First-principles data

Calculations on the densely packed B-step with triangular microfacets on the Ti termination of the (111) surface of TiN [Fm-3m, cubic] ((331) vicinal, unreconstructed one-layer step, 6.0 Å wide terraces, PBEsol lowest-energy edge termination at midpoint chemical potentials, least-coordinated Ti having 3 neighbours, Δn(N) = +0.67 per period vs. bulk and terraces) with r2SCAN+rVV10 on rescaled PBEsol geometries (remark: this method missed its lab check; run without spin, though a magnetic state lies lower; the unreconstructed terrace may be unstable against steps) yield a step formation energy per period (chemical potentials midway between the pure elements' limits) of -539 meV, a step formation energy per length (chemical potentials midway between the pure elements' limits) of -180.2 meV/Å, a step formation energy per period (Ti-rich, at pure Ti's chemical potential) of 824 meV and a step formation energy per period (N-rich, at pure N's chemical potential) of -1903 meV.